DFT results

- CuCoCrF6 [P-31c]: r2SCAN+U hole mass (in the ab plane) 16 m_e, hole mass (along c) 9.3 m_e
- C16H15FN4O [P-1]: r2SCAN+rVV10 hole mass (along [01−1]) 1.1 m_e, hole mass (at 2° from a) 15 m_e
- SrMg30ZnO32 [P4/mmm]: r2SCAN hole mass (along c) 0.63 m_e
- KLi2SiF8 [P-1]: r2SCAN hole mass (at 4° from [110]) 3.9 m_e, hole mass (at 4° from [1−10]) 12 m_e
- Cs2K2IrO4 [C2/m]: r2SCAN hole mass (at 13° from [101]) 32 m_e
- NiNCl2 [C2/m]: r2SCAN+U+rVV10 hole mass (along c) 1.5 m_e, hole mass (along b) 1.7 m_e
- RaFe2(PO4)2 [P-1]: r2SCAN+U hole mass (along b) 2.1 m_e
- CsZnGaF6 [Imma]: r2SCAN hole mass (along a) 1.1 m_e, hole mass (along c) 4.7 m_e, hole mass (along b) 6.0 m_e
- C11H15ClN2O2 [P21/m]: r2SCAN+rVV10 hole mass (along b) 3.7 m_e
- Rb2YNpSe4 [P2/m]: r2SCAN+rVV10 hole mass (along b) 0.32 m_e, hole mass (at 18° from the normal to the bc plane) 9.8 m_e, hole mass (at 18° from c) 30 m_e
- RbAg2PS4 [I-42m]: r2SCAN+rVV10 hole mass (in the ab plane) 0.59 m_e, hole mass (along c) 0.64 m_e
- FrScS2 [R-3m]: r2SCAN+rVV10 hole mass (in the ab plane) 1.4 m_e, hole mass (along c) 0.52 m_e
- MnPdCl6 [P-31m]: r2SCAN+U+rVV10 hole mass (in the ab plane) 26 m_e
- CaZn2IrO6 [C2/c]: r2SCAN hole mass (at 21° from [101]) 1.2 m_e, hole mass (at 9° from [10−1]) 2.8 m_e, hole mass (along b) 6.3 m_e
- HfVBr6 [P-31m]: r2SCAN+U+rVV10 hole mass (in the ab plane) 20 m_e
- CaZn2TcN4 [Pmn21]: r2SCAN hole mass (along c) 1.2 m_e, hole mass (along b) 1.8 m_e, hole mass (along a) 2.7 m_e
- Sm2Co(SO4)2(TeO3)2 [P-1]: r2SCAN+U hole mass (along a) 6.4 m_e, hole mass (at 15° from [01−1]) 20 m_e
- CsBiCo2Br8 [R-3]: r2SCAN+U+rVV10 hole mass (in the ab plane) 4.7 m_e
- Sr4CrMoO8 [C2/m]: r2SCAN+U hole mass (along [10−1]) 4.4 m_e, hole mass (along b) 4.7 m_e, hole mass (along [101]) 40 m_e
- PbEu(OH)2Br2 [Cm]: r2SCAN hole mass (along b) 44 m_e
- Tl3BS4 [C2]: r2SCAN+rVV10 hole mass (at 15° from c) 0.76 m_e, hole mass (along b) 1.2 m_e, hole mass (at 15° from the normal to the bc plane) 2.4 m_e
- SrLaCuTe3 [Cmcm]: r2SCAN+rVV10 hole mass (along c) 0.78 m_e, hole mass (along a) 0.99 m_e, hole mass (along b) 1.3 m_e
- Cs2Zn3SiP4 [C222]: r2SCAN hole mass (along c) 0.56 m_e, hole mass (along a) 0.61 m_e, hole mass (along b) 3.3 m_e
- MgV2O2F6 [P1]: r2SCAN+U hole mass (at 9° from [11−1]) 28 m_e
- ScNbPt2Sn2 [Pmn21]: r2SCAN hole mass (along a) 0.43 m_e, hole mass (along c) 1.1 m_e, hole mass (along b) 3.7 m_e
- Cs2NaTl3Cl6 [C2/m]: r2SCAN+rVV10 hole mass (at 4° from [101]) 2.5 m_e, hole mass (along [10−1]) 3.6 m_e, hole mass (along b) 4.1 m_e
- Li2CrTiO4 [Pnma]: r2SCAN+U hole mass (along c) 3.0 m_e, hole mass (along b) 5.6 m_e, hole mass (along a) 7.5 m_e
- ZnIn2SnCl6 [P1]: r2SCAN+rVV10 hole mass (at 7° from c) 1.2 m_e, hole mass (at 7° from the normal to the ac plane) 2.6 m_e, hole mass (at 11° from the normal to the bc plane) 6.7 m_e
- Li3Ni4O8 [C2/m]: r2SCAN+U hole mass (at 17° from a) 0.83 m_e, hole mass (along b) 1.9 m_e, hole mass (at 17° from the normal to the ab plane) 2.9 m_e
- Cd2TeS [I-42d]: r2SCAN+rVV10 hole mass (in the ab plane) 0.94 m_e, hole mass (along c) 0.46 m_e
- KTeS3 [P-1]: r2SCAN+rVV10 hole mass (at 11° from [101]) 1.4 m_e, hole mass (at 7° from [10−1]) 2.9 m_e, hole mass (at 7° from the normal to the ac plane) 12 m_e
- SrCaTiO4 [I4mm]: r2SCAN hole mass (in the ab plane) 2.3 m_e, hole mass (along c) 0.98 m_e